First-principles data

DFT (r2SCAN) gives the (10-10) surface of wurtzite ZnSe in P63mc (13.8 Å film) a specific surface energy of 0.4 J/m2. When ZnSe (F-43m) is measured, the surface energy is 0.6 J/m² ((110) face, fracture energy, fracture experiments).
DFT (PBE) predicts that the (1 1 0) surface of rock salt InN (film thickness 11.5 Å) has a specific surface energy of 1.5 J/m2.
SevenNet-0 (machine-learned potential) gives the (1 0 0) surface of Al$_{6}$P$_{3}$As$_{2}$Sb in C2 (film thickness 12.0 Å) a specific surface energy of 0.7 J/m2.
MACE-MPA-0 (machine-learned potential) gives the (0 0 1) surface of MgSn$_{2}$O$_{5}$ in Cmcm (film thickness 10.2 Å) a specific surface energy of 1.5 J/m2.
SevenNet-0 (machine-learned potential) gives the (10-10) surface of MoC in P6$_{3}$/mmc (film thickness 10.1 Å) a specific surface energy of 2.2 J/m2.
DFT (PBEsol) gives the (010) surface of Pt2Mo-type VNi2 in Immm (8.9 Å film) (remark: doubtful: it includes the strain energy of another functional's geometry) a specific surface energy of 3.6 J/m2.
SevenNet-0 (machine-learned potential) predicts that the (10-10) surface of HfMnGe in P-62m (film thickness 11.3 Å) has a specific surface energy of 1.9 J/m2.
PET-OMat-S (machine-learned potential) predicts that the (10-10) surface of V3CN2 in P-3m1 (7.6 Å film) has a specific surface energy of 2.1 J/m2.